* cubic AgYPo2 (No. 227): LDA calculated band gap E_g 0.49 eV
* orthorhombic Ti3MoCo2Si3 (No. 38), +2% biaxial strain in the (001) plane: r2SCAN+rVV10 calculated band gap E_g 0.00 eV
* rhombohedral K2CdSnCl6 (No. 146), on the lattice of K2CdSnBr6: DD-RSH-CAM calculated band gap E_g 4.65 eV
* NbRh2Zn (Fm-3m): LAK calculated band gap E_g 0.00 eV
* Sr4As2O (I4mm): GW (G0W0 from r2SCAN) calculated band gap E_g 2.13 eV
* rhombohedral Fe2Sb3 (No. 167), +0.75% biaxial strain in the (0001) plane: HSE06 calculated band gap E_g 0.00 eV
* hexagonal TiCr2AlC2 (No. 194): optB88-vdW calculated band gap E_g 0.00 eV
* monoclinic In4N3P (No. 8), +2.4% biaxial strain in the (001) plane, other dimensions held: AM05 calculated band gap E_g 0.00 eV